Computed values

strontium metasilicate (SrSiO$_3$) (Pm-3m), substitutional Rh on the Sr site, 1 in 8
functional: HSE06
lattice constant a: 3.638 Å
mean dopant-site bond length (CN = 12): 2.553 Å
volume change per atom: -0.875 %

Ta$_2$AlC MAX phase (P6$_3$/mmc), substitutional N on the C site, 1 in 8
functional: r²SCAN
lattice constant a: 3.069 Å
unit-cell edge length c: 13.94 Å
mean dopant-site bond length (CN = 6): 2.178 Å
volume change per atom: -0.329 %

B1 yttrium nitride, substitutional Sc on the Y site, 1 in 16
functional: r²SCAN
lattice constant a: 4.875 Å
mean dopant-site bond length (CN = 6): 2.382 Å
volume change per atom: -1.312 %

AuGa$_5$Te$_8$ (C2), substitutional Sb on the Te site (site 2 of 4), 1 in 16
functional: r²SCAN
lattice constant a: 8.485 Å
b-axis lattice constant: 12.02 Å
unit-cell edge length c: 8.530 Å
mean dopant-site bond length (CN = 3): 2.614 Å
volume change per atom: -0.547 %

CdAl$_2$SnO$_6$ (R3), substitutional Tl on the Cd site, 1 in 7
functional: r²SCAN
lattice constant a: 5.154 Å
unit-cell edge length c: 13.47 Å
mean dopant-site bond length (CN = 3): 2.258 Å
volume change per atom: 0.672 %

actinium oxybromide (AcOBr) (P4/nmm), substitutional Se on the Br site, 25% Se
functional: r²SCAN
lattice constant a: 4.303 Å
unit-cell edge length c: 7.679 Å
mean dopant-site bond length (CN = 18): 3.716 Å
volume change per atom: 0.856 %

IrS$_2$O$_8$ (C2/m)
functional: r²SCAN+D3(BJ)
lattice constant a: 9.467 Å
unit-cell edge length c: 4.587 Å

infinite-layer CaCuO$_2$, substitutional Zn on the Cu site, 1 in 8
functional: r²SCAN
lattice constant a: 3.847 Å
unit-cell edge length c: 3.161 Å
mean dopant-site bond length (CN = 4): 1.956 Å
volume change per atom: 0.599 %

Mg$_3$CdZn$_2$Te$_6$ (Cm)
functional: GGA-PBEsol
lattice constant a: 7.721 Å
b-axis lattice constant: 4.468 Å
unit-cell edge length c: 22.18 Å
D$_{calc}$: 4.726 g/cm3
nearest-neighbor distance averaged over all atoms: 2.707 Å
average distance d$_{avg}$ from Te to the 4 nearest atoms: 2.741 Å

Sc$_3$Ir$_2$In$_3$ (P-62m)
functional: r²SCAN
lattice constant a: 7.451 Å
unit-cell edge length c: 3.291 Å
D$_{calc}$: 9.064 g/cm3
nearest-neighbor distance averaged over all atoms: 2.826 Å
shortest interatomic distance: 2.769 Å

A15 V3Pd (Pm-3n), As substituting for Pd, 1 in 8
functional: r²SCAN
lattice constant a: 4.772 Å
mean dopant-site bond length (CN = 12): 2.617 Å
volume change per atom: -0.568 %

Y$_4$CuZn$_2$Ga (R-3m), substitutional Mg on the Zn site, 1 in 8
functional: r²SCAN
lattice constant a: 5.027 Å
unit-cell edge length c: 24.65 Å
mean dopant-site bond length (CN = 8): 3.175 Å
volume change per atom: 1.068 %

FePt12In3 (P4/mmm)
functional: r²SCAN
lattice constant a: 3.990 Å
unit-cell edge length c: 15.89 Å

KSrRhH6 (F-43m), Pt substituting for Rh, 1 in 8
functional: r²SCAN
lattice constant a: 7.739 Å
mean dopant-site bond length (CN = 6): 1.655 Å
volume change per atom: 0.274 %

monoclinic strontium metaniobate, substitutional Se on the O site (site 5 of 6), 1 in 24
functional: HSE06
lattice constant a: 7.732 Å
b-axis lattice constant: 5.721 Å
unit-cell edge length c: 11.27 Å
mean dopant-site bond length (CN = 2): 2.484 Å
volume change per atom: 4.744 %

Sr$_4$P$_2$ClBr (P2/m)
functional: r²SCAN
lattice constant a: 7.692 Å
b-axis lattice constant: 4.448 Å
unit-cell edge length c: 7.705 Å

sodium chloride (NaCl) (Immm), substitutional S on the Cl site, under +0.75% of biaxial strain in the (110) plane, 1 in 16
functional: GGA-PBEsol
lattice constant a: 3.965 Å
b-axis lattice constant: 3.997 Å
unit-cell edge length c: 5.653 Å
mean dopant-site bond length (CN = 6): 2.855 Å
volume change per atom: 0.997 %

Pt3Ni5Ge3Si5 (Cm), Ru substituting for Ni (next to 3 Ge, 3 Ni, 1 Pt and 3 Si), 1 in 10
functional: r²SCAN
lattice constant a: 10.72 Å
b-axis lattice constant: 6.960 Å
unit-cell edge length c: 7.969 Å
mean dopant-site bond length (CN = 10): 2.594 Å
volume change per atom: 0.867 %

silver metaborate (AgBO$_2$) (I-42d)
functional: r²SCAN
lattice constant a: 4.671 Å
unit-cell edge length c: 6.761 Å

MnFe$_6$Ge$_6$ (P6/mmm)
functional: GGA-PBEsol
lattice constant a: 4.932 Å
unit-cell edge length c: 7.881 Å

wurtz-stannite MgCu$_2$SiSe$_4$, substitutional W on the Si site, 25% W
functional: HSE06
lattice constant a: 8.022 Å
b-axis lattice constant: 6.861 Å
unit-cell edge length c: 6.569 Å
mean dopant-site bond length (CN = 4): 2.423 Å
volume change per atom: 1.341 %

K$_4$Re$_2$OCl$_{10}$ (Fmmm), substitutional Tc on the Re site, 1 in 4
functional: GGA-PBEsol
remark: not the ground state
lattice constant a: 9.882 Å
b-axis lattice constant: 9.900 Å
unit-cell edge length c: 17.64 Å
mean shortest interatomic distance from the doping site: 1.852 Å
volume change per atom: 0.003 %

copper germanium sulfide (Cu$_2$GeS$_3$) (Imm2), substitutional Cd on the Cu site, 1 in 10
functional: r²SCAN
lattice constant a: 3.875 Å
b-axis lattice constant: 11.16 Å
unit-cell edge length c: 5.244 Å
mean dopant-site bond length (CN = 4): 2.520 Å
volume change per atom: 3.208 %

manganese aluminum (MnAl) (P4/mmm), substitutional Pb on the Al site, 1 in 16
functional: GGA-PBEsol
lattice constant a: 2.735 Å
unit-cell edge length c: 3.497 Å
mean dopant-site bond length (CN = 12): 2.724 Å
volume change per atom: 2.710 %